With rev-vdW-DF2, we obtain for gaseous Mg2(C9H21Si2)4 (C9H21Si2 has SMILES C[Si](C)(C)C=C[CH-][Si](C)(C)C) (from the P21 crystal, 2 f.u. per primitive cell) a total dipole moment of 4.43 D, an average length of the Mg–C bonds of 2.342 Å and a ⟨d(Mg–Mg)⟩ for bridged pairs of 3.048 Å. With HISS, we obtain for a substitutional magnesium atom (MgC) in cubic diamond (carbon) (spin state with total moment 3 μB for defect charge +1 and 2 μB for defect charge 0) a generalized coordinate change ΔQ, charge states +1/0 of 0.54 amu^½ Å and a largest atomic displacement between the +1 and 0 charge states of 0.07 Å. With r²SCAN, we obtain for a Ga atom (bonded to 4 O; to 5 O without the defect; 2.17 Å from the defect) at an O vacancy (charge +2; the missing O was bonded to 2 In and 1 Ga; nearest metals Ga at 2.2 Å, In at 2.3 Å, In at 2.4 Å, Zn at 3.0 Å and In at 3.0 Å) in amorphous In-Ga-Zn oxide (In:Ga:Zn = 4:1:1) (remark: such values missed their lab check; a learned potential made the glass; includes a lasting rearrangement of the glass) a ⁷¹Ga quadrupole coupling C_Q (eQV_zz/h) of -12.1 MHz and an EFG asymmetry parameter η of 0.86. Calculations on a single nitrogen atom on the (0001) face of titanium with transition-state theory on r2SCAN+rVV10 with PBEsol's prefactor (remark: this method missed its lab check on barriers) yield a Γ_hop per path in the easiest direction at 25 °C of 140000 s⁻¹, a Γ_hop per path in the easiest direction at 100 °C of 5.1e+06 s⁻¹, a Γ_hop per path in the easiest direction at 250 °C of 3.2e+08 s⁻¹ and a Γ_hop per path in the easiest direction at 400 °C of 3.2e+09 s⁻¹. With r²SCAN, we obtain for an O atom (bonded to 4 In; 3.29 Å from the defect) at an O vacancy with one H 2.0 Å away (charge -1; as H on metal; the missing O was bonded to 3 In and 1 Zn; the metals nearest to the vacant site are Zn at 1.5 Å, In at 2.0 Å, In at 2.3 Å, In at 2.8 Å and In at 3.0 Å) in amorphous oxide of In and Zn in the atomic ratio 1:1 (remark: such values missed their lab check; a learned potential made the glass; it may ionize in a larger cell; metals trap two of the electrons, and in HSE06 such forms are almost never as stable as charge +1) a C_Q (e²qQ/h) of ¹⁷O of -3.52 MHz and an EFG asymmetry parameter η of 0.59. Calculations on the gas-phase reaction AlH2(Me-amd) → AlH2(CH3) + CH3NCNCH3 (Me-amd: N,N'-dimethylacetamidinate) with PBE0-D3(BJ) (remark: the same calculation in ωB97M-V missed its lab check on main-group barriers; the saddle lies below the separated products; a bond opens before this saddle, over an unknown barrier) yield an activation entropy at 298 K and 1 bar (one step) of 11 J/(mol K). With HSE06, we obtain for a hydrogen–nitrogen defect pair (H_i–N_O) in ferroelectric orthorhombic hafnia (charge +1, spin 1/2, on the O site with 3 Hf at a mean 2.10 Å, about C1 symmetry, nucleus: N with 1 H at 1.02 Å and 3 Hf at 2.13 to 2.49 Å, part of the defect and with the most spin) (remark: this charge is never the stable one; the electron may be partly the host's own; the sign means little, as η is near 1) a C_Q(¹⁴N) of -4.44 MHz and an EFG asymmetry parameter η of 0.96. With HSE06 on r2SCAN geometries, we obtain for an O atom (bonded to 4 In; 3.71 Å from the defect) at an O vacancy (charge 0; the missing O was bonded to 3 In and 1 Ga; nearest metals In at 1.5 Å, In at 2.4 Å, Ga at 2.5 Å, In at 2.6 Å and In at 2.8 Å) in amorphous oxide of In and Ga in the atomic ratio 3:1 (remark: such values missed their lab check; a learned potential made the glass; it may ionize in a larger cell; includes a lasting rearrangement of the glass; the sign means little, as η is near 1) a C_Q (e²qQ/h) of ¹⁷O of 2.13 MHz.